r2SCAN+rVV10 gives the reaction N-H* + Si2H6 → N-SiH3* + SiH4 on amorphous Si3N4 with 4.3 NH2 and 4.3 NH per nm² (1.16 nm² cell) (remark: its edge-sharing tetrahedra may be unusually reactive; one patch of a glass that a learned potential made; the slab has a lower form) a d(Si–N) of the new bond in the product of 1.72 angstrom.